Within vdW-DF3-opt1, Rb2TeCl4Br2 [#139] (on the lattice of Cs2TeCl4Br2) is found to have a hole effective mass (harmonic mean over directions) of 1.243 mₑ. Within N12, BaGa2Al2O7 [#155] (remark: doubtful) is found to have a hole effective mass (harmonic mean over directions) of 6.427 mₑ. Within r2SCAN, InCdGaF6 [#149] is found to have a hole effective mass (harmonic mean over directions) of 1.409 mₑ and a median energy of optical excitations of 7.425 eV. Within TASK, C7H8Cl2O4 [C2] (at 4 GPa) (remark: doubtful) is found to have a hole effective mass (harmonic mean over directions) of 6.335 mₑ. Within r2SCAN, Zn2OCl2 [#70] (+1% uniaxial strain along [001]) (remark: doubtful) is found to have a hole effective mass (harmonic mean over directions) of 1.276 mₑ. Within PBEsol, MgCd2Te3 [P3m1] is found to have a hole effective mass (harmonic mean over directions) of 0.217 mₑ. Within TPSS, K2PdS2 [#36] (remark: doubtful) is found to have a hole effective mass (harmonic mean over directions) of 1.636 mₑ. LiSc2BiO6 [#146] (-0.75% biaxial strain in the (0001) plane) was studied in r2SCAN (remark: doubtful), where its hole effective mass (harmonic mean over directions) equals 1.956 mₑ. Within HSE06+D3, HfZrSeO5 [#6] (-0.5% uniaxial strain along [010]) (remark: doubtful) is found to have a hole effective mass (harmonic mean over directions) of 0.637 mₑ. Within mBJ, SnGe3Se2Te2 [#160] (remark: doubtful) is found to have a hole effective mass (harmonic mean over directions) of 0.129 mₑ. Within r2SCAN, B2SbAs [P-4m2] is found to have a hole effective mass (harmonic mean over directions) of 0.222 mₑ, a Voigt–Reuss–Hill shear modulus of 108.0 GPa, a VRH Young's modulus of 249.2 GPa, a C11 of 274.2 GPa and a C12 of 21.23 GPa. Within rev-vdW-DF2, Cu4Sb4Se3STe4 [Pm] (-3% biaxial strain in the (001) plane, other dimensions held) is found to have a hole effective mass (harmonic mean over directions) of 0.492 mₑ, an energy relative to the unstrained structure of 17.81 meV per atom and a mean biaxial stress (tension positive) of -3.891 GPa. CS2 [#64] (at 3 GPa) was studied in HLE16 (remark: doubtful), where its hole effective mass (harmonic mean over directions) equals 1.195 mₑ. Within r2SCAN, YCuF6 [#148] (remark: doubtful) is found to have a hole effective mass (harmonic mean over directions) of 3.013 mₑ. Xe [#225] (at 4.5 GPa) was studied in revTPSS, where its hole effective mass (harmonic mean over directions) equals 0.805 mₑ. Within PBEsol, Al7As4Sb3 [#146] (+2.4% uniaxial strain along [0001], other dimensions held) is found to have a hole effective mass (harmonic mean over directions) of 0.198 mₑ, an energy relative to the unstrained structure of 5.359 meV per atom and a uniaxial stress (+ tensile, − compressive) of 2.821 GPa. Within r2SCAN, Sr2Ta2O7 [#36] (remark: doubtful) is found to have a hole effective mass (harmonic mean over directions) of 1.897 mₑ. InGa5Al2P2As6 [Fmm2] (-4.5% biaxial strain in the (001) plane, other dimensions held) was studied in PBEsol, where its hole effective mass (harmonic mean over directions) equals 0.179 mₑ, its energy relative to the unstrained structure equals 52.72 meV per atom and its mean biaxial stress (tension positive) equals -8.992 GPa. Within rVV10, C16H4Br4N4 [#2] (+1.2% biaxial strain in the (100) plane) (remark: doubtful) is found to have a hole effective mass (harmonic mean over directions) of 1.112 mₑ. Cd3Zn2Te4Se [Cm] (at 1.5 GPa) was studied in SG4, where its hole effective mass (harmonic mean over directions) equals 0.157 mₑ. Within r2SCAN, La2Hf2O7 [#4] (remark: doubtful: two programs disagree under PBEsol) is found to have a hole effective mass (harmonic mean over directions) of 1.721 mₑ. Within r²SCAN+D3(BJ)-ATM, Sr2Zr3O8 [#12] (at 4 GPa) is found to have a hole effective mass (harmonic mean over directions) of 2.122 mₑ. NaSbF6 [#225] was studied in PBEsol (remark: doubtful), where its hole effective mass (harmonic mean over directions) equals 5.106 mₑ. Within MS0, C22H12S4 [#2] (at 2 GPa) is found to have a hole effective mass (harmonic mean over directions) of 3.129 mₑ. C12H12S4 [P21/c] (at 2 GPa) was studied in SCAN, where its hole effective mass (harmonic mean over directions) equals 0.707 mₑ. BiTlF6 [#148] was studied in revTPSS, where its hole effective mass (harmonic mean over directions) equals 1.301 mₑ. MgSn3O4 [P4mm] (at 2 GPa) was studied in rev-vdW-DF2, where its hole effective mass (harmonic mean over directions) equals 1.123 mₑ. Within rSCAN, C2H10N2OSe3W [P21/c] is found to have a hole effective mass (harmonic mean over directions) of 3.168 mₑ. Within r2SCAN, Ba3Ti2O7 [#44] (-2% biaxial strain in the (010) plane) (remark: doubtful) is found to have a hole effective mass (harmonic mean over directions) of 1.383 mₑ. Within PBEsol, CdBe4S3Te2 [Imm2] (+3.38% shear strain between [001] and [100]) is found to have a hole effective mass (harmonic mean over directions) of 0.432 mₑ, an energy relative to the unstrained structure of 3.216 meV per atom and a shearing stress of 1.598 GPa. As2S3 [P21/m] (on the lattice of Sb2S3) was studied in rev-vdW-DF2, where its hole effective mass (harmonic mean over directions) equals 0.419 mₑ and its median energy of optical excitations equals 1.888 eV. Within r²SCAN+D3(BJ), GeIBr2 [C2/m] is found to have a hole effective mass (harmonic mean over directions) of 2.169 mₑ.